| formula | method | log10 hole carrier concentration (cm-3) | acceptor transition level relative to the VBM [eV] | log₁₀ of the solute saturation concentration in cm⁻³ | dopant chemical potential relative to saturation [eV] |
|---|---|---|---|---|---|
| WS2 doped to 10^19.7 cm⁻³ with niobium and grown at 800 °C with the anion chemical potential a fraction 0.7 of the way from the anion-poor to the anion-rich limit | VASP (PBEsol with hybrid band edges) | 18.52 | 0.186 | 20.36 | -0.355 |